r2SCAN gives Ba4BiAsO in I4mm, No. 107 a formation energy of -1.75 eV/atom.
r2SCAN gives ZrCrP in Pnma, No. 62 a formation energy of -1.02 eV/atom.
HSE06 predicts that K2LiPS4 in P-42m, No. 111 has a formation energy of -1.07 eV/atom.
r2SCAN gives BaNi2Si2 in Cmcm, No. 63 a formation energy of -0.59 eV/atom.
In the lab, MnBr2 (hexagonal, P-3m1) shows a formation enthalpy of -384.9 kJ/mol (298 K). r2SCAN+U predicts that MnBr2 in Pnnm has a formation energy of -1.23 eV/atom.
r2SCAN gives CsScV2O7 in R3m, No. 160 a formation energy of -2.89 eV/atom.
r2SCAN predicts that LiMgTi4Pd4 in P4/mmm has a formation energy of -0.55 eV/atom.
r2SCAN predicts that Al(N3)3 in R32 has a formation energy of 0.26 eV/atom.
r2SCAN+rVV10 gives KSnP in P-3m1 a formation energy of -0.44 eV/atom.
r2SCAN+U gives brownmillerite Ca2Cr2O5 a formation energy of -2.68 eV/atom.
r2SCAN predicts that BaCdO2 in Pnma, No. 62 has a formation energy of -2.05 eV/atom.
r2SCAN predicts that ScAsSe in P4/nmm, No. 129 has a formation energy of -1.39 eV/atom.